PET-MAD-S 1.6 (machine-learned potential) run on Ti2TaAl9 (C2/m) finished: minimum optical phonon frequency ω_min at the Γ point (imaginary modes negative) = 122.7 cm⁻¹
DFT-PBEsol run on NaBa3Ta2O9 (P-3m1) finished: density of states within about 0.4 eV of the Fermi energy = 0.652 states/eV per atom
DFT-r2SCAN run on Hf2VSnS8 (P2/m), ultrathin sheet, 1-layer slab finished: VBM depth below vacuum = 6.56 eV
DFT-HSE06 run on (100) YMnSiN surface (P4/nmm), 3.6 Å thin film (remark: doubtful: it includes the strain energy of another functional's geometry) finished: surface formation energy = 1.66 J m-2
DFT-HSE06 run on (10-10) ScZrN2 surface (R-3m), 9.2 Å thin film finished: computed band gap = 0.00 eV
DFT-PBEsol run on Rb3TaSe3Te (Cmc2_1) finished: electron band mass = 1.00 m_0
DFT-HSE06 run on Mg2GaPN4 (Pmn21), S substituting for N (site 3 of 3), 1 in 16 finished: computed maximum bandgap in the neighbourhood of the Fermi energy = 2.976 eV, computed occupied-unoccupied gap = 0.000 eV
DFT-PBEsol run on ZrPt6Ag (P4/mmm) finished: bulk modulus B = 242 GPa
r2SCAN+SOC run on ordered In0.2Al0.8N (I-4) finished: formation energy = -1.28 eV/atom
DFT-r2SCAN run on 1T-PdTe2, N incorporated on the Te sublattice, 1/18 substitution finished: a-axis lattice constant = 4.004 Å, c-axis lattice parameter = 5.283 Å, mean distance between the dopant and its 3 nearest neighbours = 2.134 Å, relative change in volume per atom = -2.075 %
r2SCAN-L run on Nb3WVC5 (R3m), neutral Nb monovacancy (site 2 of 3), supercell of 40 atoms finished: density of states within about 0.4 eV of the Fermi energy = 0.416 states/eV per atom
r2SCANh run on La6SiGe2Se3 (P-1), Sn incorporated on the Ge sublattice, 1/6 substitution finished: computed occupied-unoccupied gap = 0.000 eV
AM05 run on Ba2Ca2PBiO (I4mm), neutral Ca interstitial, 35-atom cell finished: largest single-site spin moment (m_max) = 0.000 μB
DFT-r2SCAN run on Fr2MoAgBr6 (Fm-3m) finished: a-axis lattice constant = 10.98 Å
MACE-MPA-0 (machine-learned potential) run on Sr2Cu4GeAs3 (C222), La incorporated on the Sr sublattice, 1/6 substitution finished: substitutional energy = -0.78 eV
DFT-r2SCAN run on Pb2HfRuO6 (I4/m), (100) surface, 8.5 Å film finished: conduction band minimum below the vacuum level = 4.43 eV